First-principles data

| compound | symmetry | system | functional | remark | formation energy [eV] |
|---|---|---|---|---|---|
| Sc<sub>4</sub>GaAl<sub>2</sub>N<sub>7</sub> | Cm, monoclinic | point defect Vac<sub>Sc</sub><sup>0</sup> (site 1 of 4), 28-atom supercell, elemental reference states | r2SCAN+rVV10 | - | 10.20 |
| NbTe5 | Cmcm | neutral Te-on-Nb antisite, 36-atom cell, Nb-rich | r2SCAN+rVV10 | doubtful: it includes the strain energy of another functional's geometry | 3.52 |
| ordered Ta<sub>1.75</sub>Nb<sub>0.25</sub>N | P3m1, trigonal | point defect Vac<sub>Ta</sub><sup>0</sup> (site 6 of 7), 48-atom supercell, elemental reference states | DFT (r2SCAN) | - | 2.27 |
| RuGa<sub>2</sub>Al<sub>6</sub> | P31m, trigonal | point defect Ru<sub>Al</sub><sup>0</sup> (13-fold site), 27-atom supercell, elemental reference states | DFT (r2SCAN) | - | -0.22 |
| Zr<sub>4</sub>O | R-3, rhombohedral | point defect O<sub>i</sub><sup>0</sup>, 30-atom simulation cell, Zr-rich chemical potentials | PET-OMat-S (machine-learned potential) | - | 0.39 |
| Cd<sub>5</sub>Zn<sub>2</sub>Te<sub>7</sub> | R3m, rhombohedral | point defect Te<sub>Cd</sub><sup>0</sup> (site 1 of 5), 42-atom supercell, elemental reference states | DFT (r2SCAN) | - | 2.56 |
| Y<sub>4</sub>N<sub>2</sub>STe<sub>2</sub> | C2/m, monoclinic | point defect Vac<sub>Te</sub><sup>0</sup>, 27-atom supercell, elemental reference states | SevenNet-l3i5 (machine-learned potential) | - | 2.43 |
| Fe5Pt3 | Cmmm | neutral Fe vacancy (site 3 of 3), 32-atom cell, Pt-rich | PET-OMat-S (machine-learned potential) | - | 1.16 |